Calculated properties

PtAgF6 in P-31c, neutral missing Ag atom, supercell of 48 atoms / r²SCAN+SOC / electronic DOS in a window of about ±0.4 eV centered on the Fermi energy: 0.652 states/eV per atom